First-principles data

BEEF-vdW on rescaled rev-vdW-DF2 geometries gives H in place of one Ru atom 0.3 Å below the Ru(10-11) surface (H sits at the side of the vacancy, whose formation is included) (remark: the same calculation in rev-vdW-DF2 missed its lab check on pure metals; metastable, as the impurity lies lower away from the site) a substitution energy E_sub, H on Ru site, μ_H = ½ μ(H₂, gas), μ_Ru = μ(bulk Ru) of 0.90 eV and an impurity segregation energy, E(this site) − E(same site type 4.4 Å deep) of -1.76 eV.